- Mn₂Fe₄CoNi [P4mm]: r2SCAN magnetic moment per atom 2.56 μ_B/atom
- In4Te3 [R-3m], neutral In vacancy (next to 3 In and 3 Te), 28-atom cell, In-rich: MACE-MPA-0 (machine-learned potential) formation enthalpy 0.47 eV
- CdZn₅TeS₂Se₃ [Cm]: PBE hole conductivity effective mass (directional harmonic mean) 0.288 mₑ
- (101̄1) Nb₂WMo₂ surface [R3̄m], 11.3 Å film: PBE WF 3.38 eV
- rock-salt TiN [Fm-3m], (110) surface, 7.4 Å film: LDA surface energy 3.31 J m-2
- Sc2InAlO6 [Cm]: r2SCAN calculated VBM–CBM gap 4.02 eV
- (001) GeSiO₄ surface [P4̄2₁m], 5.6 Å film: LDA EA 5.63 eV
- δ-AuSn: TPSS (remark: doubtful) DOS near EF (about ±0.4 eV) 0.317 states/eV per atom